Computed values

formula & symmetry & functional & result \\
\hline
CrVO4-type InPO$_{4}$ & - & r²SCAN & high-frequency dielectric constant ε$_{∞}$ (r2SCAN) 3.05 \\
BiHoBa$_{2}$O$_{6}$ & R$\bar{3}$, rhombohedral & r²SCAN & E$_{f}$ -2.69 eV per atom \\
LiBe2O2 & R-3m & r2SCAN+rVV10 & E$_{f}$ -2.14 eV per atom \\
SnPbNb$_{6}$ & Pm$\bar{3}$, cubic & r²SCAN & E$_{f}$ -0.10 eV per atom \\
tetragonal BiOBr & - & HSE & optical dielectric constant 5.00; lowest optical phonon frequency at Γ 50 cm-1; maximum phonon frequency ω$_{max}$ at Γ (with NAC) 538 cm-1 \\
CdBa$_{2}$As$_{2}$ & Cmc2$_{1}$, orthorhombic & r²SCAN & magnetic moment 0.00 Bohr magnetons per atom \\
MgSe2O5 & Pbcn & HSE & computed energy gap 4.38 eV \\
SnZnF$_{6}$ & R$\bar{3}$, rhombohedral & r²SCAN & D$_{calc}$ 4.66 g/cm^3; energy relative to the most stable decomposition products -78 meV/atom; cohesive energy 3.94 eV per atom \\
ordered Hf$_{0.5}$Ti$_{0.5}$Be & Fm$\bar{3}$m, cubic & anisotropic Eliashberg theory in PBEsol & T$_{c}$ (aniso. Eliashberg) 0.0 K \\
Ti$_{2}$Bi$_{2}$Po$_{2}$S$_{3}$ & P$\bar{6}$m2, hexagonal & LDA & D$_{calc}$ 8.23 g/cm^3; electronic density of states at the Fermi level N(E$_{F}$) 1.05 per eV per atom \\
ordered YIn$_{0.5}$Al$_{0.5}$ & Fm$\bar{3}$m, cubic & r²SCAN & electrical resistivity of a square nanowire 8 nm wide at 300 K (r2SCAN) 52.4 μΩ-cm \\
dolomite-type MgSnB$_{2}$O$_{6}$ & - & HSE & computed energy gap 5.92 eV \\
Sc$_{2}$Pt$_{2}$O$_{7}$ & Fd$\bar{3}$m, cubic & r²SCAN & atomic volume 10.9 A^3/atom \\
ScY$_{4}$Ge$_{3}$ & P$\bar{3}$1m, trigonal & GGA-PBE & computed energy gap 0.00 eV \\
WNa$_{4}$O$_{5}$ & P$\bar{1}$, triclinic & r2SCAN+rVV10 & magnetic moment 0.00 Bohr magnetons per atom \\
AuCuI$_{2}$ & C2/m, monoclinic & r2SCAN+rVV10 & magnetic moment 0.00 Bohr magnetons per atom \\